{"formula": "ZrNF", "sg": "P21/c", "xc": "GW (G0W0 from r²SCAN)", "calculated Eg [eV]": 3.53}